{"compound": "monoclinic MoVSiGe3", "space_group": "#8", "method": "AM05", "remark": "doubtful: it includes the strain energy of another functional's geometry", "formation energy [eV per atom]": -0.3}
{"compound": "tetragonal VCs2F4", "space_group": "#139", "method": "PET-OMat-S (machine-learned potential)", "remark": "not the ground state", "volume [Å³ per atom]": 20}
{"compound": "monoclinic Al3In2P2As3", "space_group": "#8", "system": "Si replacing P (next to 4 Al), 1/6 substitution", "method": "PBEsol", "remark": "doubtful", "substitution energy [eV]": 2.0}
{"compound": "trigonal Al2Ni3PdHf2 (11-20)", "space_group": "#156", "system": "8.2 Å thick", "method": "HSE06", "remark": "doubtful: it includes the strain energy of another functional's geometry", "surface energy [J/m²]": 2.1}
{"compound": "MoWIr2Rh6Ni6", "space_group": "I-42m", "method": "MS-PBEl", "density of states within about 0.4 eV of the Fermi level [states/eV per atom]": 1.180, "spin polarisation near the Fermi level [%]": -8.11, "largest spin moment on one atom [μB]": 0.617}
{"compound": "YScRhPt", "space_group": "P4mm", "system": "(110) surface, 4.7 Å film", "method": "HSE12s", "remark": "doubtful", "density of states within about 0.2 eV of the Fermi level [states/eV per atom]": 0.631}
{"compound": "orthorhombic TaAgSe2S", "space_group": "#36", "method": "MS-PBEl", "remark": "doubtful: it includes the strain energy of another functional's geometry", "energy of mixing from AgTaS3 and AgTaSe3 in the Cmcm structure [meV/atom]": 8.273}
{"compound": "Sn2Pb3STe4", "space_group": "Imm2", "method": "HSE06", "calculated band gap [eV]": 0.8}
{"compound": "tetragonal AgPd4Ca5 (110)", "space_group": "#123", "system": "7.4 Å thick", "method": "HSE06", "work function [eV]": 3.2}
{"compound": "monoclinic SnIrSe (110)", "space_group": "#14", "system": "8.6 Å thick", "method": "LAK", "work function [eV]": 5.1}
{"compound": "trigonal ZnMnBaF6", "space_group": "#149", "system": "neutral F vacancy, 27-site supercell", "method": "CAM-B3LYP", "calculated widest gap near the Fermi level [eV]": 4.752, "calculated gap between filled and empty levels [eV]": 4.752, "net spin moment of the cell [μB]": 14, "largest spin moment on one atom [μB]": 4.628}
{"compound": "hexagonal IrB3 (11-20)", "space_group": "#187", "system": "7.3 Å thick", "method": "LDA", "density of states within about 0.2 eV of the Fermi level [states/eV per atom]": 0.413}
{"compound": "TiMo3Si2C6", "space_group": "P3m1", "method": "r2SCAN+SOC", "density of states within about 0.4 eV of the Fermi level [states/eV per atom]": 0.413}
{"compound": "monoclinic CdK2SbH (010)", "space_group": "#11", "system": "4.8 Å thick", "method": "HSE06", "calculated band gap [eV]": 2.0}
{"compound": "tetragonal CdF2 (110)", "space_group": "#136", "system": "7.2 Å thick", "measured": "CdF2 (fluorite, Fm-3m): electron affinity = 4 eV (single crystal, photoemission yield)", "method": "r2SCAN+SOC", "electron affinity [eV]": 5.2}
{"compound": "monoclinic AuPd3Fe", "space_group": "#15", "method": "EAM (force field)", "bulk modulus [GPa]": 188}